Computed values

Si–H bond cleavage in the silicon cluster model SiH(SiH3)(OH)-H by OH⁻ in aqueous solution, 3 added explicit waters, c(etchant) = 1 mol/L, along the associative path
functional: PBE0-D3(BJ)/SMD//B3LYP-D4
remark: this method missed its lab check; in ωB97M-V/SMD it lies below a neighboring minimum, so is no barrier from that side
Gibbs energy of the third transition state relative to the separated reactants (H transfer, 25 °C): 5.4 kJ/mol

pristine tungsten (110) substrate, C atom (bonded to 3 C, and to W of the surface) of intact adsorbed Pt(MeCp)Me3, coverage = 0.88/nm2
functional: PBEsol ΔSCF on r2SCAN+rVV10 geometries
remark: its lab check passed, but had no case like this; partly dissociated, with a bond stretched by over 18%; at best metastable, as a reacted form is lower
core-level C 1s binding energy (from the Fermi level, calibrated to one measured line): 284.76 eV

amorphous indium zinc oxide with an atomic In:Zn ratio of 1:1, O atom (bonded to 1 In and 2 Zn; 2.63 Å from the defect) at an O vacancy with one H 2.2 Å away (charge -1; as H on metal; the missing O was bonded to 2 In and 1 Zn; the metals nearest to the vacant site are In at 1.6 Å, In at 1.8 Å, Zn at 2.3 Å, In at 3.2 Å and In at 3.3 Å)
functional: DFT-r2SCAN
remark: such values missed their lab check; a learned potential made the glass; the structure isn't a minimum in HSE06; it may ionize in a larger cell; metals trap two of the electrons, and in HSE06 such forms are almost never as stable as charge +1
quadrupole coupling C_Q of ¹⁷O: 3.90 MHz
field-gradient asymmetry η: 0.25

BN (F-43m, No. 216), chromium incorporated on the boron sublattice (CrB), -1 charge state, spin-2, near-Cs symmetry
functional: DD-PBE0 on HSE06 geometries
net spin on all the B atoms: 0.33 electrons
net spin on all the Cr atoms: 3.25 electrons
net spin on all the N atoms: 0.41 electrons

cubic GaAs, lithium–gallium complex (Li_i–Ga_As), charge -1, atom: Li with 7 Ga at 2.43 to 2.94 Å and 3 As at 2.56 Å, part of the defect
functional: r2SCAN ΔSCF
remark: such values missed their lab check, which had only other elements; one k-point can split like atoms by about 0.3 eV
core-level Li 1s binding-energy shift (relative to Li on Ga's site at charge -2): 2.16 eV
initial-state part of the Li 1s shift (relative to Li on Ga's site at charge -2): 2.11 eV
final-state (screening) part of the Li 1s shift (relative to Li on Ga's site at charge -2): 0.05 eV

bare W2N(001) crystallizing in the tetragonal β-Mo2N type, ordered monolayer of the amine C12H27N (R-NH2 → RNH2*, R = dodecyl), 5.46 × 10¹⁴ molecules/cm², 1 per cell
functional: r2SCAN+rVV10 on rev-vdW-DF2 geometries
remark: not checked against measurements; the uncoated surface has a lower, rebuilt form
reaction energy per molecule (from the uncoated surface and the gas, negative if favourable): -2.31 eV

amorphous 1:4:1 indium-gallium-zinc oxide, O atom (bonded to 3 Ga; 2.96 Å from the defect) at an O vacancy (charge 0; the missing O was bonded to 2 Ga and 1 Zn; nearest metals Zn at 1.3 Å, Ga at 1.5 Å, Ga at 2.9 Å, Ga at 3.2 Å and Ga at 3.3 Å)
functional: HSE06 on r2SCAN geometries
remark: such values missed their lab check; a learned potential made the glass
quadrupole coupling C_Q of ¹⁷O: 6.15 MHz

amorphous 4:1:1 indium-gallium-zinc oxide, O atom (bonded to 2 In and 1 Ga at 1.89 to 2.24 Å), undefected host, quenched structure no. 5
functional: DFT-r2SCAN
remark: such values missed their lab check; a learned potential made the glass
quadrupole coupling C_Q of ¹⁷O: 4.84 MHz
field-gradient asymmetry η: 0.57

SiHCl3* → SiCl3* + H* on Si-terminated Mo3Si(110) with 8.9 Si/nm² preadsorbed, lateral cell area: 1.35 nm²
functional: harmonic transition-state theory on r2SCAN+rVV10//rev-vdW-DF2
remark: the same calculation in rev-vdW-DF2 missed its lab check on clean surfaces' barriers; may be too fast, as any rise to the separated fragments isn't counted
log10 of the forward rate constant in s⁻¹ (200 °C): 7.6
log10 of the forward rate constant in s⁻¹ (300 °C): 8.4
log10 of the forward rate constant in s⁻¹ (400 °C): 8.9
log10 of the reaction probability per collision from the gas (300 °C): -3.8

C (Fd-3m), Cd on C's site, charge -1, spin 1/2, about C3v symmetry, nucleus: C with 3 C at 1.49 Å and 1 Cd at 1.94 Å, with the most spin
functional: r2SCAN on HSE06 geometries
remark: in a test radical the isotropic part was over 25% off the all-electron value
isotropic ¹³C hyperfine coupling a: 94.7 MHz
axial ¹³C hyperfine coupling b (A∥ = a + 2b): 56.1 MHz

Si–N scission in SiCN by F⁻(aq) with NH4⁺(aq) (cluster model: Si(CH3)(NH2)2-NHSiH3), 3 extra explicit H2O, [preassociated etchant] = 1 M, associative alternative to the lowest-energy path found
functional: LC-ωPBE-D3(BJ)/SMD//B3LYP-D4
remark: this method missed its lab check; ωB97M-V's Si-N barriers are far below those from measured etch rates
Gibbs energy barrier at 25 °C (largest rise from the reactants or any minimum reached first): 78.0 kJ/mol

α-cristobalite SiO2(101) with 4.9 single silanols per nm², C atom (in C12H21O5Ti; bonded to 3 H and O; one of 2 alike) of the adsorbed product of the step O-Ti(C5Me5)(OMe)2* + O3 → O-Ti(OMe)2(C5Me5O3)* (earlier: Ti(C5Me5)(OMe)3 binds at O-H and loses OMe as MeOH), coverage 0.61 per nm²
functional: r2SCAN ΔSCF on r2SCAN+rVV10 geometries
remark: not checked against measurements; the product may have lower forms
core-level C 1s binding-energy shift (relative to C bonded to 3 H and O in gaseous Ti(C5Me5)(OMe)3): 0.38 eV
initial-state part of the C 1s shift (relative to C bonded to 3 H and O in gaseous Ti(C5Me5)(OMe)3): 0.96 eV
final-state (screening) part of the C 1s shift (relative to C bonded to 3 H and O in gaseous Ti(C5Me5)(OMe)3): -0.58 eV

initially bare Ag(111), after adsorbing 13.9 Br per nm², reaction 1/2 Br2(g) → Br(surface), 0.86 nm² cell
functional: RPBE//r2SCAN+rVV10
remark: r2SCAN+rVV10 missed its lab check; a rebuilt layer, which a real surface needn't reach
mean reaction energy (from zero up to this coverage): -0.78 eV
mean reaction energy (from 10.4 per nm² up to this coverage): -0.71 eV

alpha-Al2O3 (R-3c, No. 167), hafnium diffusing interstitially, path: the lowest for long-range travel along one line, charge +2
functional: DFT-r2SCAN
remark: not checked against measurements
migration barrier: 2.80 eV
migration volume (positive if pressure raises the barrier): 0.4 Å³
slope of the migration barrier with tensile biaxial strain in the (001) plane: -65 meV/%
slope of the migration barrier with tensile strain under uniaxial stress along [100] (minimum over orientations): -76 meV/%
slope of the migration barrier with tensile strain under uniaxial stress along [100] (maximum over orientations): 29 meV/%

rutile TiO2 (P4_2/mnm, No. 136), fluorine–fluorine complex (FO–FO), charge +1, spin 1/2, about C1 symmetry, nucleus: F with 3 Ti at 2.12 to 2.14 Å, part of the defect, 4.06 Å from the atom with the most spin
functional: PBEsol on HSE06 geometries
remark: this charge is never the stable one
net spin on the atom (in its Voronoi cell): 0.000 electrons

F/Si(100)-(2×1) with F-Si-Si-F dimers, etch step (*Si)2(*SiF)SiF + CF2(g) → (*Si)(*SiF)SiF-CF2-*Si (CF2 inserting into the Si-Si back bond), 1.18 nm² slab model
functional: HSE06-D3(BJ)//r2SCAN+rVV10
remark: its k-points omit Γ, so the gap may be too wide
calculated gap of the thin slab with its surface states (before the step): 1.88 eV
highest occupied level of the slab (before the step, relative to vacuum): -7.13 eV
lowest unoccupied level of the slab (before the step, relative to vacuum): -5.25 eV
calculated gap of the thin slab with its surface states (at the transition state): 1.72 eV
calculated gap of the thin slab with its surface states (with the products adsorbed): 2.02 eV

amorphous indium gallium oxide with an atomic In:Ga ratio of 1:2, Ga atom (bonded to 4 O; 3.67 Å from the defect) at an O vacancy (charge 0; the missing O was bonded to 1 In and 2 Ga; nearest metals In at 1.6 Å, Ga at 1.7 Å, Ga at 2.4 Å, Ga at 3.2 Å and Ga at 3.7 Å)
functional: LAK on r2SCAN geometries
remark: such values missed their lab check; a learned potential made the glass
quadrupole coupling C_Q of ⁷¹Ga: 14.2 MHz

a 3-atom Sn cluster on monolayer MoSe2, lowest form found, unreacted with the surface
functional: r2SCAN+rVV10
remark: this method missed its lab check
binding energy per atom against isolated adatoms (positive if bound): 1.15 eV
energy to detach one atom as an isolated adatom: 1.86 eV
binding energy per atom against free atoms (positive if bound): 2.26 eV

β-Ga2O3, gallium–sulfur complex (Ga_i–S_O), charge state +3, Ga site with 4 O neighbours at 1.84–1.87 Å and O site with 3 Ga neighbours at 1.84–1.94 Å
functional: DFT-r2SCAN
remark: such values missed their lab check
initial-state O 1s binding-energy shift from the perfect crystal (one atom 3.3 Å from the defect's centre): 1.20 eV
initial-state O 1s binding-energy shift from the perfect crystal (one atom 4.1 Å from the defect's centre): 2.04 eV
initial-state O 1s binding-energy shift from the perfect crystal (one atom 4.4 Å from the defect's centre, the lower in value of 2 sorts there): 1.44 eV
initial-state O 1s binding-energy shift from the perfect crystal (one atom 4.4 Å from the defect's centre, the higher in value of 2 sorts there): 2.03 eV
initial-state O 1s binding-energy shift from the perfect crystal (one atom 4.7 Å from the defect's centre): 1.43 eV

3C-SiC (F-43m), Cu on Si's site, net spin 2 μB at charge -1 and 1 μB at charge -2
functional: HISS
remark: the spin is unsure; from an extrapolated curve; such barriers missed their lab check, and real ones can be far lower
classical capture barrier from the configuration-coordinate curves (electron capture at charge -1): 0.06 eV

BeTe (F-43m), intrinsic stacking fault on (111), repeated every 46 Å
functional: TASK on r2SCAN geometries
remark: not checked against measurements; a shift away from the gap comes only from the repetition
calculated band gap narrowing: -0.018 eV
valence band edge relative to the perfect crystal's: 0.017 eV
conduction band edge relative to the perfect crystal's: 0.035 eV

pristine (100) face of ZrN, ordered monolayer of the thiol C8H18S (R-SH → RS* + ½ H2, R = octyl), 3.18 × 10¹⁴ molecules/cm², 1 per cell
functional: r2SCAN+rVV10 on rev-vdW-DF2 geometries
remark: not checked against measurements
reaction energy per molecule (from the uncoated surface and the gas, negative if favourable): -2.68 eV
work function of the uncoated surface: 2.28 eV

Al(CH3)3Cl adsorbed on Ni(111)
functional: rev-vdW-DF2
remark: a bond is so stretched that an adsorbate may be little more than its pieces
Al-Cl bond length within the adsorbate: 2.27 Å

amorphous 2:1:3 indium-gallium-zinc oxide, Ga atom (bonded to 4 O at 1.82 to 1.89 Å), undefected host, quenched structure no. 6
functional: DFT-r2SCAN
remark: such values missed their lab check; a learned potential made the glass
quadrupole coupling C_Q of ⁷¹Ga: 14.5 MHz
field-gradient asymmetry η: 0.35